First-principles data

We ran DFT-r2SCAN on a neutral In-on-Al antisite (site 1 of 4) in In2Al4N3P3 in P1 (24-atom cell, from the pure elements) and found that its defect formation energy is 2.3 eV.
When neutral Pd on the Ni site (Pd_Ni) (6-fold site) in PdNi5Se8 in I-4m2 (28-atom supercell, elemental reference states) is calculated with DFT-r2SCAN, the defect formation energy is 0.2 eV.
We ran AM05 on a neutral Ru vacancy in Li4RuH6 in R-3c (44-atom cell, from the pure elements) and found that its defect formation energy is 5.9 eV.
When a neutral H interstitial in La3GaO in P4/mmm (25-atom cell, from the pure elements) is calculated with r2SCAN+SOC (remark: doubtful: it includes the strain energy of another functional's geometry), the defect formation energy is -0.6 eV.
When neutral Mg on the Ta site (Mg_Ta) in Mg3TaIr4 in P4/mmm (32-atom supercell, elemental reference states) is calculated with DFT-r2SCAN, the defect formation energy is 2.0 eV.
When a neutral B vacancy defect (Vac_B) in Al6BAs7 in R3m (56-atom supercell, elemental reference states) is calculated with PET-OMat-S+D3(BJ) (machine-learned potential), the defect formation energy is 0.4 eV.
When a neutral Lu vacancy defect (Vac_Lu) (site 2 of 3) in LaY2Lu3O9 in Cm (30-atom supercell, elemental reference states) is calculated with DFT-r2SCAN, the defect formation energy is 13.4 eV.
We ran rev-vdW-DF2 on a neutral interstitial N atom (N_i) in Y6PSe3S2 in C2/m (36-atom supercell, elemental reference states) (remark: doubtful: it includes the strain energy of another functional's geometry) and found that its defect formation energy is -0.5 eV.
We ran r2SCAN+D4 on a neutral In vacancy defect (Vac_In) (next to 3 As and 1 Sb) in In4As3Sb in Pmm2 (32-atom supercell, elemental reference states) (remark: doubtful: the k-mesh, or the interpolation on it, may be too coarse) and found that its defect formation energy is 3.1 eV.
We ran DFT-PBEsol on a neutral P vacancy defect (Vac_P) (next to 3 B and 1 Ga) in Ga2BP3 in P3m1 (24-atom supercell, elemental reference states) and found that its defect formation energy is 2.5 eV.
When a neutral B vacancy defect (Vac_B) in Ga2AlBAs4 in R3m (72-atom supercell, elemental reference states) is calculated with r2SCAN+rVV10 (remark: doubtful), the defect formation energy is 0.6 eV.
When a neutral Pt vacancy defect (Vac_Pt) (next to 4 Al and 4 Cu) in Pt4Cu3Al3 in P3m1 (30-atom supercell, elemental reference states) is calculated with DFT-HSE06 (remark: doubtful: it includes the strain energy of another functional's geometry), the defect formation energy is 1.8 eV.
We ran DFT-r2SCAN on a neutral native Ge interstitial (Ge_i) in Ge7S2Se2Te3 in Cm (56-atom supercell, elemental reference states) (remark: doubtful: it includes the strain energy of another functional's geometry) and found that its defect formation energy is 2.4 eV.
We ran DFT-r2SCAN on a neutral native C interstitial (C_i) in Ta3MoC2 in P3m1 (24-atom supercell, elemental reference states) and found that its defect formation energy is 0.0 eV.
When neutral Pt on the Mo site (Pt_Mo) in MoPt3 in P4/mmm (supercell of 36 atoms, under molybdenum-rich conditions) is calculated with OFR2 (remark: doubtful: it includes the strain energy of another functional's geometry), the defect formation energy is 1.0 eV.
We ran DFT-r2SCAN on a neutral Br vacancy defect (Vac_Br) (11-fold site) in barium dibromide in P31m (supercell of 27 atoms, under bromine-rich conditions) and found that its defect formation energy is 4.4 eV.